DFT results

At the r²SCAN level, the Lu-Co-Al compound LuCoAl2 (Cmcm, No. 63) shows a magnetic moment of 0.00 μB per atom.

According to r²SCAN, Ca3AgRuO6 (R-3c) has a magnetic moment of 0.00 μB per atom.

According to rev-vdW-DF2, NbSeI (F-43m, No. 216) (remark: the magnetic order is undecided) has a magnetic moment of 0.17 μB per atom.

At the PBE level, the Li-Y-Sn compound LiY4Sn4 (P21/c, No. 14) shows a magnetic moment of 0.00 μB per atom.

At the r²SCAN+rVV10 level, the cesium sodium platinum arsenide CsNaPtAs2 (Cmcm, No. 63) shows a magnetic moment of 0.00 μB per atom.

According to r²SCAN, LiMnO(SO4) (Cc, No. 9) has a magnetic moment of 0.00 μB per atom.

At the HSEsol level, the rubidium gold arsenide RbAu2As (I41/amd, No. 141) shows a magnetic moment of 0.00 μB per atom.

At the r²SCAN+U level, Mn3OF5 (C2/m, No. 12) shows a magnetic moment of 0.00 μB per atom.

At the r²SCAN+rVV10 level, Pd2SeS3 (Cc, No. 9) shows a magnetic moment of 0.00 μB per atom.

At the r²SCAN level, the rubidium uranium fluoride RbUF4 (P21/m, No. 11) shows a magnetic moment of 0.00 μB per atom.

According to r²SCAN, the cesium barium strontium chloride Cs2BaSrCl6 (Fm-3m, No. 225) has a magnetic moment of 0.00 μB per atom.

At the r²SCAN level, La6Mg7Ag5 (P-62m) shows a magnetic moment of 0.00 μB per atom.

According to r²SCAN+rVV10, the potassium nickel fluoride KNi2F8 (P-1, No. 2) (remark: the magnetic order is undecided) has a magnetic moment of 0.09 μB per atom.

At the PBE level, Ti2CN (R-3m) shows a magnetic moment of 0.00 μB per atom.

At the r²SCAN level, RbAgSiP2 (Cccm, No. 66) shows a magnetic moment of 0.00 μB per atom.

At the PBE level, Sr3Co2O5Cl2 (Immm, No. 71) shows a magnetic moment of 0.00 μB per atom.

At the PBE level, Fe2MnGa (Fm-3m) shows a magnetic moment of 0.00 μB per atom.

At the r²SCAN level, the uranium nickel boride U3Ni20B6 (Fm-3m, No. 225) (remark: the magnetic order is undecided) shows a magnetic moment of 0.13 μB per atom.

At the r²SCAN level, the Sc-Mg-Ni compound ScMgNi4 (F-43m, No. 216) shows a magnetic moment of 0.00 μB per atom.

At the r²SCAN level, the titanium nickel boride Ti3NiB3 (Cmcm, No. 63) shows a magnetic moment of 0.00 μB per atom.

At the HSE06 level, Sr3Lu8O15 (Cm) shows a magnetic moment of 0.00 μB per atom.

According to r²SCAN+rVV10, Ba2TeSe3 (P21, No. 4) has a magnetic moment of 0.00 μB per atom.

According to r²SCAN+U, potassium iron(II) fluoride (KFeF3) (Cmmm, No. 65) has a magnetic moment of 0.00 μB per atom.

At the r²SCAN level, the titanium iron phosphide TiFe2P2 (I4/mmm, No. 139) shows a magnetic moment of 0.00 μB per atom.